Q: What does r2SCAN give for CoFeAlS₄ in P4₁22, #91?
A: The Co 3d orbital occupancy per atom is 7.7, the normalized first moment of the occupied Co 3d projected density of states about the VBM is -1.98 eV, the Fe 3d orbital occupancy per atom is 6.4, the normalized first moment of the occupied Fe 3d projected density of states about the VBM is -3.22 eV, the Al 3p orbital occupancy per atom is 1.7 and the S 3p orbital occupancy per atom is 4.7.

Q: What does r2SCAN give for LaGdCu₂O₂Te₂ in P4mm, #99?
A: The Gd 4f orbital occupancy per atom is 7.1, the normalized first moment of the occupied Gd 4f projected density of states about the VBM is -5.39 eV, the Cu 3d orbital occupancy per atom is 9.9, the normalized first moment of the occupied Cu 3d projected density of states about the VBM is -2.49 eV, the O 2p orbital occupancy per atom is 4.8 and the normalized first moment of the occupied O 2p projected density of states about the VBM is -4.32 eV.

Q: What does r2SCAN+rVV10 give for FrLaHgSe3 in Cmcm?
A: The La 5d orbital occupancy per atom is 1.8, the La 4f orbital occupancy per atom is 0.2, the normalized first moment of the occupied La 4f projected density of states about the VBM is -0.71 eV, the Hg 5d orbital occupancy per atom is 9.9, the normalized first moment of the occupied Hg 5d projected density of states about the VBM is -6.37 eV and the Se 4p orbital occupancy per atom is 4.9.

Q: What does r2SCAN+rVV10 give for ordered Cs₁.₅Na₀.₅BeCl₄ in P3̄m1, #164?
A: The Cs 5p orbital occupancy per atom is 6.0, the normalized first moment of the occupied Cs 5p projected density of states about the VBM is -5.93 eV, the Cl 3p orbital occupancy per atom is 5.6 and the normalized first moment of the occupied Cl 3p projected density of states about the VBM is -1.30 eV.

Task: estimate the r2SCAN result for YbHgF₄ in P4/mmm, #123.
Answer: F 2p orbital occupancy per atom 5.6 and barycentre of the filled part of the F 2p band referenced to the Fermi energy -5.51 eV

Task: estimate the r2SCAN result for Ti₆BiN in R3̄m, #166.
Answer: N 2p orbital occupancy per atom 4.1 and barycentre of the filled part of the N 2p band referenced to the Fermi energy -5.73 eV

Q: What does r2SCAN give for CaScPdPt in F4̄3m, #216?
A: The Sc 3d orbital occupancy per atom is 1.8, the barycentre of the filled part of the Sc 3d band referenced to the Fermi energy is -2.49 eV, the Pd 4d orbital occupancy per atom is 9.5, the barycentre of the filled part of the Pd 4d band referenced to the Fermi energy is -3.25 eV, the Pt 5d orbital occupancy per atom is 9.2 and the barycentre of the filled part of the Pt 5d band referenced to the Fermi energy is -3.45 eV.

Task: estimate the r2SCAN result for monazite-type CaSeO4 in P21/c.
Answer: Se 4p orbital occupancy per atom 1.4, normalized first moment of the occupied Se 4p projected density of states about the VBM -5.20 eV, O 2p orbital occupancy per atom 5.0 and normalized first moment of the occupied O 2p projected density of states about the VBM -2.09 eV

Task: estimate the r2SCAN result for V₆Mo₃Ru in P2₁/m, #11.
Answer: V 3d orbital occupancy per atom 3.9, barycentre of the filled part of the V 3d band referenced to the Fermi energy -1.69 eV, Mo 4d orbital occupancy per atom 5.4, barycentre of the filled part of the Mo 4d band referenced to the Fermi energy -2.28 eV, Ru 4d orbital occupancy per atom 7.3 and barycentre of the filled part of the Ru 4d band referenced to the Fermi energy -3.15 eV

Q: What does r2SCAN give for LiMgPdSn-type CrFeCoGa?
A: The Cr 3d orbital occupancy per atom is 5.1, the barycentre of the filled part of the Cr 3d band referenced to the Fermi energy is -2.13 eV, the Fe 3d orbital occupancy per atom is 6.8, the barycentre of the filled part of the Fe 3d band referenced to the Fermi energy is -2.48 eV, the Co 3d orbital occupancy per atom is 7.8 and the barycentre of the filled part of the Co 3d band referenced to the Fermi energy is -2.20 eV.

Task: estimate the r2SCAN result for Mo₁₅Se₁₉ in P6₃/m, #176.
Answer: Mo 4d orbital occupancy per atom 5.2, barycentre of the filled part of the Mo 4d band referenced to the Fermi energy -2.44 eV, Se 4p orbital occupancy per atom 4.3 and barycentre of the filled part of the Se 4p band referenced to the Fermi energy -3.13 eV

Task: estimate the r2SCAN+rVV10 result for SnH3SBr3 in Pmc21.
Answer: Sn 5s orbital occupancy per atom 1.9, normalized first moment of the occupied Sn 5s projected density of states about the VBM -6.14 eV, Sn 5p orbital occupancy per atom 1.5, H 1s orbital occupancy per atom 0.6, normalized first moment of the occupied H 1s projected density of states about the VBM -8.39 eV and S 3p orbital occupancy per atom 4.0

Task: estimate the r2SCAN result for ordered Ba₀.₅Ca₀.₅Mg₀.₅Zn₀.₅ in F4̄3m, #216.
Answer: Ba 5p orbital occupancy per atom 6.0, barycentre of the filled part of the Ba 5p band referenced to the Fermi energy -13.76 eV, Zn 3d orbital occupancy per atom 10 and barycentre of the filled part of the Zn 3d band referenced to the Fermi energy -7.03 eV

Task: estimate the r2SCAN+U result for Na₂SrCoV₂O₈ in P2₁/c, #14.
Answer: Co 3d orbital occupancy per atom 7.1, normalized first moment of the occupied Co 3d projected density of states about the VBM -2.42 eV, V 3d orbital occupancy per atom 3.0, normalized first moment of the occupied V 3d projected density of states about the VBM -3.64 eV, O 2p orbital occupancy per atom 5.0 and normalized first moment of the occupied O 2p projected density of states about the VBM -2.66 eV

Q: What does r2SCAN give for MgIr₆Si₄ in P6̄m2, #187?
A: The Ir 5d orbital occupancy per atom is 8.1, the barycentre of the filled part of the Ir 5d band referenced to the Fermi energy is -3.47 eV, the Si 3p orbital occupancy per atom is 2.8 and the barycentre of the filled part of the Si 3p band referenced to the Fermi energy is -5.03 eV.

Q: What does r2SCAN+rVV10 give for PaAsS₄ in C2, #5?
A: The Pa 6d orbital occupancy per atom is 2.7, the Pa 5f orbital occupancy per atom is 1.6, the normalized first moment of the occupied Pa 5f projected density of states about the VBM is -1.39 eV, the As 4s orbital occupancy per atom is 1.9, the normalized first moment of the occupied As 4s projected density of states about the VBM is -9.57 eV and the As 4p orbital occupancy per atom is 2.5.

Q: What does r2SCAN give for Mg5In5Sn2 in C2/m?
A: The Sn 5p orbital occupancy per atom is 3.2 and the barycentre of the filled part of the Sn 5p band referenced to the Fermi energy is -2.90 eV.

Q: What does r2SCAN give for Pd4In3Al in R3?
A: The Pd 4d orbital occupancy per atom is 9.3, the barycentre of the filled part of the Pd 4d band referenced to the Fermi energy is -3.21 eV, the In 5s orbital occupancy per atom is 1.0, the barycentre of the filled part of the In 5s band referenced to the Fermi energy is -6.15 eV, the In 5p orbital occupancy per atom is 2.1 and the barycentre of the filled part of the In 5p band referenced to the Fermi energy is -3.64 eV.

Q: What does r2SCAN give for tetragonal boropollucite CsSi₂BO₆?
A: The Cs 5p orbital occupancy per atom is 5.9, the normalized first moment of the occupied Cs 5p projected density of states about the VBM is -5.91 eV, the Si 3p orbital occupancy per atom is 1.0, the normalized first moment of the occupied Si 3p projected density of states about the VBM is -4.97 eV, the B 2p orbital occupancy per atom is 1.1 and the normalized first moment of the occupied B 2p projected density of states about the VBM is -5.61 eV.

Task: estimate the r2SCAN+U result for FeAuF₆ in R3̄, #148.
Answer: Fe 3d orbital occupancy per atom 5.5, normalized first moment of the occupied Fe 3d projected density of states about the VBM -5.93 eV, Au 5d orbital occupancy per atom 8.7, normalized first moment of the occupied Au 5d projected density of states about the VBM -3.33 eV, F 2p orbital occupancy per atom 5.6 and normalized first moment of the occupied F 2p projected density of states about the VBM -3.36 eV

Q: What does r2SCAN give for Y₂CoPt₃Al₄ in P4̄m2, #115?
A: The Al 3p orbital occupancy per atom is 2.3 and the barycentre of the filled part of the Al 3p band referenced to the Fermi energy is -3.34 eV.

Task: estimate the r2SCAN+U result for BaZnCo₂F₈ in P1̄, #2.
Answer: Ba 5p orbital occupancy per atom 5.9, normalized first moment of the occupied Ba 5p projected density of states about the VBM -10.38 eV, Zn 3d orbital occupancy per atom 10, normalized first moment of the occupied Zn 3d projected density of states about the VBM -4.00 eV, Co 3d orbital occupancy per atom 7.1 and normalized first moment of the occupied Co 3d projected density of states about the VBM -2.21 eV

Task: estimate the r2SCAN result for Na4Sc3CrSe8 in R-3m.
Answer: Sc 3d orbital occupancy per atom 1.6, Cr 3d orbital occupancy per atom 4.6, normalized first moment of the occupied Cr 3d projected density of states about the VBM -2.06 eV, Se 4p orbital occupancy per atom 4.9 and normalized first moment of the occupied Se 4p projected density of states about the VBM -2.20 eV

Q: What does r2SCAN give for CaY₂Ag₆ in P6/mmm, #191?
A: The Y 4d orbital occupancy per atom is 2.1, the barycentre of the filled part of the Y 4d band referenced to the Fermi energy is -2.05 eV, the Ag 4d orbital occupancy per atom is 9.8 and the barycentre of the filled part of the Ag 4d band referenced to the Fermi energy is -5.05 eV.